Computed values

Within rigid-ion Morse (force field), BaSrO2 [R-3m] (+0.75% shear strain between [0001] and [11-20]) is found to have an energy relative to the unstrained cell of 0.168 meV/atom and a shear stress of 0.383 GPa.